1. HfTiO4 in P2_12_12, #18, neutral V_Hf, supercell of 24 atoms: DFT-r2SCAN mean outward relaxation of the nearest neighbours around the defect 0.088 Å, maximum change in position of a host atom 0.214 Å
2. HfPtSi2 in Pmc2_1, #26, neutral Si_Pt, supercell of 32 atoms: DFT-r2SCAN mean outward relaxation of the nearest neighbours around the defect 0.052 Å, maximum change in position of a host atom 0.154 Å
3. ZrTiN in Cmmm, #65, neutral V_Ti, supercell of 24 atoms: DFT-PBEsol mean outward relaxation of the nearest neighbours around the defect 0.062 Å, maximum change in position of a host atom 0.155 Å
4. ZrMoSe2Te2 in Pm, #6, neutral V_Se (site 2 of 2), supercell of 24 atoms: r2SCAN+rVV10 mean outward relaxation of the nearest neighbours around the defect -0.101 Å, maximum change in position of a host atom 0.412 Å
5. In3GaAs2Sb2 in R3m, #160, neutral V_In (next to 3 As and 1 Sb), supercell of 32 atoms: DFT-PBE mean outward relaxation of the nearest neighbours around the defect -0.321 Å, maximum change in position of a host atom 0.570 Å
6. InGa2AlO6 in R3, neutral Ga-on-Al antisite, 40-atom cell: DFT-PBE mean outward relaxation of the nearest neighbours around the defect 0.059 Å, maximum change in position of a host atom 0.073 Å
7. LiBC in P6_3/mmc, #194, neutral B_C, supercell of 54 atoms: DFT-PBE mean outward relaxation of the nearest neighbours around the defect 0.070 Å, maximum change in position of a host atom 0.070 Å
8. ScTaO4 in Cmmm, #65, neutral V_O (next to 1 Sc and 2 Ta), supercell of 24 atoms: DFT-PBE mean outward relaxation of the nearest neighbours around the defect -0.018 Å, maximum change in position of a host atom 0.264 Å
9. Cu6ZnGe in P-6m2, neutral Zn-on-Cu antisite (site 2 of 2), 24-atom cell: DFT-PBEsol mean outward relaxation of the nearest neighbours around the defect 0.016 Å, maximum change in position of a host atom 0.078 Å
10. TaNbAl6 in C2/m, #12, neutral V_Al (next to 8 Al, 1 Nb and 3 Ta), supercell of 24 atoms: DFT-PBEsol mean outward relaxation of the nearest neighbours around the defect -0.053 Å, maximum change in position of a host atom 0.147 Å
11. HgBa2CuO4 in P4/mmm, #123, neutral V_O (5-fold site), supercell of 32 atoms: DFT-PBEsol mean outward relaxation of the nearest neighbours around the defect -0.122 Å, maximum change in position of a host atom 0.134 Å
12. Ga3AlAs4 in P1, #1, neutral As_Ga (site 2 of 3), +1% biaxial strain in the (001) plane (cubic {311}), 32-atom supercell: DFT-PBEsol mean outward relaxation of the nearest neighbours around the defect 0.132 Å, maximum change in position of a host atom 0.180 Å